DFT results

Hg₄SrBa (space group F4̄3m, no. 216) by HSE -> N(E) within ~0.4 eV of EF 0.613 states/eV per atom
Hg₅Mn₂ (space group P4/mbm, no. 127) by GGA-PBEsol -> N(E) within ~0.4 eV of EF 0.677 states/eV per atom, spin polarization ratio near the Fermi energy -52.87 %, largest single-site spin moment (m_max) 3.797 Bohr magnetons; vs lab value: ordered moment = 4.5 μB (tetragonal, for Mn, 4.2 K)